1. Ag replacing Cu at the Σ5 [001](210) symmetrical tilt boundary of fcc Cu, 0 K tensile test normal to the grain boundary with no lateral cell relaxation, one Ag atom for every 0.14 nm² of boundary, 30-site bicrystal model measuring 3.6 Å in its narrowest direction with a boundary every 12 Å: r2SCAN meta-GGA (remark: not checked against measurements) change in ideal tensile strength relative to the clean grain boundary -18.3 %